Calculations on D022 TaAl3 in I4/mmm with PBEsol+SOC yield a DOS near EF (about ±0.4 eV) of 0.193 states/eV per atom. With BEEF-vdW, we obtain for Ga substituting for Mn (GaMn) in MnAl6 in Cmcm, no. 63 (substitution level 1/4) a DOS near EF (about ±0.4 eV) of 0.416 states/eV per atom. With optB88-vdW, we obtain for LaPt4Zn in Cmmm, no. 65 a DOS near EF (about ±0.4 eV) of 0.431 states/eV per atom. With hybrid DFT (HSE06), we obtain for Sr2Pt4Al3Si in C222, no. 21 a DOS near EF (about ±0.4 eV) of 0.382 states/eV per atom. Calculations on Mg3AgCu2 in P4/mmm, no. 123 with DFT-PBEsol yield a DOS near EF (about ±0.4 eV) of 0.300 states/eV per atom. Calculations on Ag substituting for Zn (AgZn) (next to 3 In and 6 Sc) in ScZnIn in P31m, no. 157 (substitution level 1/9) with hybrid DFT (HSE06) yield a DOS near EF (about ±0.4 eV) of 0.503 states/eV per atom. Calculations on Pt substituting for Ni (PtNi) (site 1 of 2) in FePdNi6 in P-6m2, no. 187 (substitution level 1/18) with r²SCAN+rVV10 yield a DOS near EF (about ±0.4 eV) of 1.010 states/eV per atom, a spin polarization near the Fermi level of -70.18 %, a net spin magnetisation per cell of 23.29 μB and a highest spin magnetic moment among all atomic sites of 3.269 μB. Calculations on TaMoRuCo4Rh in Amm2, no. 38 with DFT (r2SCAN) yield a DOS near EF (about ±0.4 eV) of 0.797 states/eV per atom and a ΔE_mix vs. Amm2 TaMoRuCo5 and Amm2 TaMoRuRh5 of 1.610 meV/atom. With DFT (r2SCAN), we obtain for K substituting for Sr (KSr) in layered perovskite Sr2RuO4 in I4/mmm, no. 139 (substitution level 1/10) a DOS near EF (about ±0.4 eV) of 0.476 states/eV per atom. With DFT-PBEsol, we obtain for Mn substituting for Nb in Nb2GaC MAX phase in P63/mmc (1 in 16) a DOS near EF (about ±0.4 eV) of 0.434 states/eV per atom, a spin polarization near the Fermi level of 2.20 %, a net spin magnetisation per cell of 1.829 μB and a highest spin magnetic moment among all atomic sites of 1.758 μB. With DFT (r2SCAN), we obtain for Zr10Ti2PdIn3 in Pmm2, no. 25 (two solute atoms far from each other) a DOS near EF (about ±0.4 eV) of 1.040 states/eV per atom and a pair interaction energy E_int (negative values indicate attraction) of -0.084 eV. Calculations on LaNiO2 in P4/mmm with DFT (r2SCAN) yield a DOS near EF (about ±0.4 eV) of 0.131 states/eV per atom, a spin polarization near the Fermi level of 50.85 % and a highest spin magnetic moment among all atomic sites of 0.921 μB. Calculations on neutral Y on the Sc site (YSc) in Y3Sc2 in R-3m, no. 166 (periodic cell with 35 atoms) with DFT (r2SCAN) yield a DOS near EF (about ±0.4 eV) of 1.611 states/eV per atom. Calculations on Sc8C3NS3 in R-3m, no. 166 with optB88-vdW yield a DOS near EF (about ±0.4 eV) of 0.344 states/eV per atom. With MS-PBEl, we obtain for the neutral Pt vacancy (VPt) (site 2 of 3) in Y2RhPt5 in Pbam, no. 55 (periodic cell with 32 atoms) a DOS near EF (about ±0.4 eV) of 0.737 states/eV per atom. With DFT-PBEsol, we obtain for Mn substituting for Ge (Mn(Ge)) in A15 V3Ge in Pm-3n, no. 223 (substitution level 1/8) a DOS near EF (about ±0.4 eV) of 1.161 states/eV per atom. With DFT (r2SCAN), we obtain for Hf substituting for La (HfLa) (site 2 of 2) in La6RuIr2Rh in R3, no. 146 (substitution level 1/18) a DOS near EF (about ±0.4 eV) of 0.555 states/eV per atom. With HSE06+D3(BJ), we obtain for the neutral Te vacancy (VTe) (site 1 of 4) in Zr3TiTe8 in C2/m, no. 12 (periodic cell with 24 atoms) a DOS near EF (about ±0.4 eV) of 0.215 states/eV per atom. With r²SCAN+D3(BJ)-ATM, we obtain for the neutral K vacancy (VK) (site 1 of 2) in K2TiNbO6 in P4mm, no. 99 (periodic cell with 30 atoms) a DOS near EF (about ±0.4 eV) of 0.340 states/eV per atom, a spin polarization near the Fermi level of -77.87 %, a net spin magnetisation per cell of 3.977 μB and a highest spin magnetic moment among all atomic sites of 0.549 μB. With DFT (r2SCAN), we obtain for vanadium substituting for Cr in CrMnAl in I4mm, no. 107 (substitution level 1/9) a DOS near EF (about ±0.4 eV) of 0.589 states/eV per atom. Calculations on Ca5Ga2Al in Fmmm, no. 69 with DFT (LDA) yield a DOS near EF (about ±0.4 eV) of 0.863 states/eV per atom. Calculations on ZrMo2 Laves phase with N12-SX yield a DOS near EF (about ±0.4 eV) of 0.392 states/eV per atom. With DFT (LDA), we obtain for neutral interstitial C (C(i)) in Zr2TiN in Immm, no. 71 (periodic cell with 36 atoms) a DOS near EF (about ±0.4 eV) of 0.739 states/eV per atom. Calculations on MgTiPd14 in P4/mmm, no. 123 with SCAN+rVV10 yield a DOS near EF (about ±0.4 eV) of 1.008 states/eV per atom.